Calculated properties

Task: estimate the PBEsol result for Pt on Si's site in diamond cubic Si [Fd-3m] (charge +1, 1 unpaired electron) (remark: rough, as its electronic state depends on the k-points).
Answer: d(Pt–Si) to the closest Si atom 2.34 Å, spring constant for stretching between platinum and the closest silicon atom 8.6 eV/Å², distance from Pt to each of its 2nd to 4th closest Si neighbours 2.35 Å and Pt–Si stretching force constant for the 2nd to 4th nearest Si atoms 7.8 eV/Å²